Computed values

Crystal  Case  Functional  Remark  Result
fluorinated wurtzite ZnO(10-10), with 11.9 F per nm²  top Zn atom (originally bonded to 4 F and 1 O) carrying 2 NMe3, 1.34 nm² cell  r2SCAN+rVV10  a state may be metastable; the surface is metastable, as it has a lower form  net Bader charge on the Zn atom 1.33 e; net Bader charge of all ligands 0.33 e; Zn atom outward displacement 1.58 angstrom; minimum bond length of the Zn atom to the surface 1.98 angstrom; number of bonds still linking the Zn atom to the surface 3
ZnF2(110)  top Zn atom (originally bonded to 5 F) carrying 1 H (the surface has 1 F fewer), 1.65 nm² cell  r2SCAN+rVV10  a state may be metastable  net Bader charge on the Zn atom 1.38 e; Zn atom outward displacement -0.41 angstrom; minimum bond length of the Zn atom to the surface 2.02 angstrom; number of bonds still linking the Zn atom to the surface 4